[DFT-PBEsol] aluminum diboride (AlB2) (space group No. 191), (11-20) facet, 9.0 Å slab: E_surf = 2.35 J/m^2
[DFT-r2SCAN] VWGe4 (space group P4/mmm), (101) surface, 9.1 Å film: E_surf = 1.63 J/m^2
[DFT-HSE06] (100)-oriented ScIrGa surface (space group No. 62), 6.3 Å slab (remark: doubtful: it includes the strain energy of another functional's geometry): E_surf = 1.60 J/m^2
[DFT-PBEsol] (100)-oriented MnGaB surface (space group No. 65), 8.4 Å slab: E_surf = 2.42 J/m^2
[PET-OMat-S (machine-learned potential)] (110)-oriented Hf2FePtSb2 surface (space group No. 122), 4.4 Å slab: E_surf = 1.39 J/m^2
[rev-vdW-DF2] (110)-oriented La2ZnIn surface (space group No. 123), 13.3 Å slab (remark: doubtful: it includes the strain energy of another functional's geometry): E_surf = 0.94 J/m^2
[PET-OMat-S (machine-learned potential)] ScAl2 (space group P6/mmm), (11-20) surface, 13.4 Å film: E_surf = 1.18 J/m^2
[DFT-PBEsol] SrIrCoB2 (space group I-4m2), (100) surface, 3.7 Å film: E_surf = 2.02 J/m^2
[SCAN+rVV10] Ag9Cu (space group P4/m), (110) surface, 13.5 Å film (remark: doubtful: it includes the strain energy of another functional's geometry): E_surf = 1.40 J/m^2
[DFT-r2SCAN] Cs2PdHgCl6 (space group I4/mmm), (100) surface, 3.7 Å film: E_surf = 0.22 J/m^2
[SevenNet-l3i5 (machine-learned potential)] GdAu2In (space group Fm-3m), (110) surface, 7.3 Å film: E_surf = 0.62 J/m^2
[EAM (force field)] (001)-oriented Pd4Au surface (space group No. 71), 13.9 Å slab: E_surf = 1.75 J/m^2
[DFT-r2SCAN] Mn2Rh3Sb (space group P-3m1), (10-10) surface, 7.5 Å film (remark: doubtful: it includes the strain energy of another functional's geometry): E_surf = 1.81 J/m^2
[PBEsol+SOC] (100)-oriented Co2PdSi2 surface (space group No. 127), 6.6 Å slab (remark: doubtful: it includes the strain energy of another functional's geometry): E_surf = 2.53 J/m^2
[DFT-r2SCAN] Mn2GaGe (space group I4mm), (100) surface, 4.1 Å film (remark: doubtful: it includes the strain energy of another functional's geometry): E_surf = 1.18 J/m^2
[DFT-PBEsol] (010)-oriented Rh5Sn surface (space group No. 65), 11.6 Å slab: E_surf = 2.84 J/m^2
[DFT-r2SCAN] (110)-oriented IrCoAl2 surface (space group No. 123), 8.3 Å slab: E_surf = 2.26 J/m^2
[DFT (LDA)] (001)-oriented Mg6Sn5Bi surface (space group No. 71), 21.7 Å slab (remark: doubtful: it includes the strain energy of another functional's geometry): E_surf = 0.59 J/m^2
[HSE12s] (11-20)-oriented Y3Sb2S surface (space group No. 164), 12.5 Å slab (remark: doubtful: it includes the strain energy of another functional's geometry): E_surf = 1.01 J/m^2
[r2SCAN+D3(BJ)] (001)-oriented Ba3GeO surface (space group No. 62), 14.9 Å slab: E_surf = 0.59 J/m^2
[PBEsol+SOC] Fe3Ni2 (space group Pmna), (100) surface, 4.0 Å film: E_surf = 2.42 J/m^2
[DFT (LDA)] (001)-oriented Mg3ZnAl surface (space group No. 12), 8.3 Å slab (remark: doubtful: it includes the strain energy of another functional's geometry): E_surf = 0.88 J/m^2
[DFT-HSE06] La2PdGa (space group P4/mmm), (110) surface, 12.9 Å film (remark: doubtful: it includes the strain energy of another functional's geometry): E_surf = 0.83 J/m^2
[PET-OMAD-S (machine-learned potential)] (100)-oriented BaPtGe3 surface (space group No. 107), 6.8 Å slab: E_surf = 0.79 J/m^2